Calculated properties

amorphous In-Zn oxide (In:Zn = 5:1), In atom (bonded to 5 O at 2.09 to 2.28 Å), defect-free, quenched sample 3 | LAK on r2SCAN geometries (remark: such values missed their lab check, which had only other elements; a learned potential made the glass) | indium-115 quadrupolar coupling C_Q 323 MHz
amorphous In-Ga-Zn oxide (In:Ga:Zn = 2:1:2), In atom (bonded to 5 O; 2.47 Å from the defect) at an O vacancy (charge +2; the missing O was bonded to 2 In, 1 Ga and 1 Zn; nearest metals Ga at 1.6 Å, Zn at 1.9 Å, In at 2.5 Å, In at 2.7 Å and In at 3.3 Å) | r2SCAN (remark: such values missed their lab check, which had only other elements; a learned potential made the glass; includes a lasting rearrangement of the glass) | indium-115 quadrupolar coupling C_Q 136 MHz | quadrupolar asymmetry 0.71
a-InGaZnO (In:Ga:Zn = 4:1:1), In atom (bonded to 5 O; 2.45 Å from the defect) at an O vacancy (charge 0; the missing O was bonded to 4 In; nearest metals In at 1.8 Å, In at 2.0 Å, In at 2.4 Å, In at 2.7 Å and In at 3.6 Å) | LAK on r2SCAN geometries (remark: such values missed their lab check, which had only other elements; a learned potential made the glass; it may ionize in a larger cell; the sign means little, as η is near 1) | indium-115 quadrupolar coupling C_Q -245 MHz
amorphous indium zinc oxide with an atomic In:Zn ratio of 2:1, In atom (bonded to 5 O; 3.64 Å from the defect) at an O vacancy with one H 4.4 Å away (charge -1; as H on metal; the missing O was bonded to 2 In and 2 Zn; the metals nearest to the vacant site are In at 1.8 Å, In at 2.0 Å, Zn at 2.2 Å, Zn at 3.2 Å and In at 3.5 Å) | LAK on r2SCAN geometries (remark: such values missed their lab check, which had only other elements; a learned potential made the glass; the structure isn't a minimum in HSE06; it may ionize in a larger cell; metals trap two of the electrons, and in HSE06 such forms are almost never as stable as charge +1) | indium-115 quadrupolar coupling C_Q -246 MHz
a-InGaZnO (In:Ga:Zn = 5:1:3), In atom (bonded to 6 O at 2.16 to 2.23 Å), pristine, quenched model 5 | r2SCAN with semicore states (remark: such values missed their lab check, which had only other elements; a learned potential made the glass) | indium-115 quadrupolar coupling C_Q 117 MHz
amorphous In-Ga-Zn oxide (In:Ga:Zn = 10:1:1), In atom (bonded to 5 O at 2.05 to 2.28 Å), defect-free, quenched sample 5 | LAK on r2SCAN geometries (remark: such values missed their lab check, which had only other elements; a learned potential made the glass) | indium-115 quadrupolar coupling C_Q 157 MHz
a-InGaZnO (In:Ga:Zn = 5:1:6), In atom (bonded to 5 O; to 6 O without the defect; 2.69 Å from the defect) at an O vacancy holding two H (charge +2; as one H on metal and a hydroxyl; the missing O was bonded to 2 In and 1 Ga; nearest metals Ga at 1.8 Å, In at 2.3 Å, In at 2.4 Å, Zn at 3.4 Å and Zn at 3.7 Å) | r2SCAN (remark: such values missed their lab check, which had only other elements; a learned potential made the glass) | indium-115 quadrupolar coupling C_Q 125 MHz | quadrupolar asymmetry 0.17
amorphous In-Zn oxide (In:Zn = 1:1), In atom (bonded to 6 O; 3.68 Å from the defect) at an O vacancy holding two H (charge 0; as two H on metals; the missing O was bonded to 2 In and 2 Zn; nearest metals Zn at 2.0 Å, In at 2.1 Å, Zn at 2.5 Å, In at 2.7 Å and In at 3.4 Å) | r2SCAN (remark: such values missed their lab check, which had only other elements; a learned potential made the glass; the structure isn't a minimum in HSE06; the sign means little, as η is near 1) | indium-115 quadrupolar coupling C_Q 37 MHz | quadrupolar asymmetry 0.98